First-principles data

Compound	Space group	Case	Theory	Result	experiment
AgAuS	P21/m	+2% biaxial strain in the (100) plane	HSE06+D3(BJ)	theoretical direct band gap 0.473 eV; strain-induced change in total energy 2.445 meV per atom; average in-plane stress (tensile positive) 0.878 GPa	-
hexagonal ordered Ge0.5Si0.5C	#187	+1.5% uniaxial strain along [1-100]	revPBE0	theoretical direct band gap 3.073 eV	-
Al3Ga2PAs4	Imm2	-	HSE	theoretical direct band gap 2.103 eV	-
tetragonal SnAlAgS4	#82	-	HSE	theoretical direct band gap 2.859 eV	-
orthorhombic InY2SbO7	#40	on the lattice of Y2InBiO7	HSE	theoretical direct band gap 4.205 eV	unstrained InY2SbO7 (pyrochlore, Fd-3m): optical gap 2.62 eV
trigonal Cd3MgS3Se	#156	at 2 GPa	HSE	theoretical direct band gap 2.075 eV	-
monoclinic Al2Sr3As4	#15	+1.5% biaxial strain in the (100) plane, other dimensions held	TASK	theoretical direct band gap 2.340 eV	-
orthorhombic MgSrBaAs2	#36	-	DD-PBE0	theoretical direct band gap 1.775 eV	-